DFT results

Formula	Space group	Functional	Aggregate shear-wave velocity VS [km s⁻¹]	Debye temperature (elastic) [K]
orthorhombic ordered Ta₂Mo₀.₅W₀.₅	Cmmm	EAM (force field)	2.291	296.5
orthorhombic ordered MgNi₂As₀.₅P₁.₅	Amm2	r²SCAN	2.310	325.3
tetragonal ordered In₂Sb₀.₅P₀.₅Bi	I4̄	GGA-PBEsol	1.721	177.8
monoclinic ordered Mg₀.₅Cd₀.₅GeBiAs	C2	PET-OMat-S (machine-learned potential)	1.548	165.6
ZnGePAs	Cc	HSEsol+SOC	3.213	386.0
orthorhombic Cu₂CdSiS₂Se₂	Fmm2	GGA-PBEsol	2.347	287.9
Pb2Zn2S3Te	Pm	GGA-PBEsol	1.475	167.8
monoclinic ordered MgGeP₀.₅As₀.₅Bi	C2	GGA-PBEsol	1.784	196.6
monoclinic LaIn₂BiTeS₃	Pm	PET-OMat-S (machine-learned potential)	1.566	165.8
triclinic ScAl₄Sb₃P₂	P1	PET-OMat-S (machine-learned potential)	2.454	273.0
monoclinic ordered BeSiP₁.₅Sb₀.₅	C2	N12	4.479	566.7
GaAl2N3	Imm2	GGA-PBEsol	5.191	777.5